Calculated properties

crystal  space group  system  functional  remark  result
K2ZnSb(SH)S3  P-1  electrons  r2SCAN with spin–orbit coupling  -  absolute Seebeck coefficient S(T = 300 K) at doping level N = 1e+18 cm⁻³ -550 uV/K; absolute Seebeck coefficient S(T = 300 K) at doping level N = 1e+19 cm⁻³ -356 uV/K; absolute Seebeck coefficient S(T = 300 K) at doping level N = 1e+20 cm⁻³ -192 uV/K; absolute Seebeck coefficient S(T = 300 K) at doping level N = 1e+21 cm⁻³ -64 uV/K
monoclinic Y₂CoTiO₆  No. 14  at 600 K  r2SCAN+U  -  cubic anharmonicity of the forces at classical thermal amplitudes as a percentage of the harmonic term 20; percent 4-phonon contribution to τ⁻¹ of heat-carrying phonons 13; coherence contribution to lattice thermal conductivity in percent 29
cubic Cr₃IrN  No. 221  -  DFT (r2SCAN)  -  centroid of the Cr-projected phonon DOS 223 cm^-1; centroid of the Ir-projected phonon DOS 108 cm^-1; centroid of the N-projected phonon DOS 596 cm^-1
orthorhombic PdSnS  No. 29  -  r2SCAN with spin–orbit coupling  The undoped crystal's own electrons and holes change the coefficient by 10 μV/K or more up to 10¹⁹ per cm³ at 300 K, up to 10²⁰ at 600 K and up to 10²⁰ at 900 K, and the second set's often at heavier doping and lower temperature too. Those values, of which some even have their sign reversed, hang on the gap, and on giving electrons and holes the same relaxation time. r2SCAN usually makes a gap too narrow. HSE06 gives these bands a gap of 0.33 eV  relaxation-time-normalized electrical conductivity of the undoped crystal parallel to the c axis at room temperature 0.14 ×10¹⁸ per Ω m s; relaxation-time-normalized electrical conductivity of the undoped crystal parallel to the c axis at 600 K 2.1 ×10¹⁸ per Ω m s; relaxation-time-normalized electrical conductivity of the undoped crystal parallel to the c axis at 900 K 6.7 ×10¹⁸ per Ω m s